Simulation summary

We ran r2SCAN+D4 on AsCl5 in #59 and found that its density is 2.48 g/cm³ and its energy above competing phases is 19 meV/atom. We ran r2SCAN on Sc3TiCu2Si3 in Amm2 and found that its volume is 16.3 Å³/atom.